First-principles data

## C15H17N3OS (space group P-1, triclinic)
r2SCAN+rVV10 shifted to the HSE06 gap results
n∞: 1.82
ε∞: 3.29
real part of the complex refractive index at 589 nm: 1.88
optical birefringence (λ → ∞): 0.502
birefringence at 589 nm: 0.610
νd: 14

## Ca2Ni3Ge2 (space group C2/m, monoclinic)
DFT (r2SCAN) results
formation energy: -0.44 eV/atom